Computed values

Q: What does PET-MAD-S 1.6 (machine-learned potential) give for SiIn (Fm3̄m, #225)?
A: The volume is 22.0 Å³ per atom.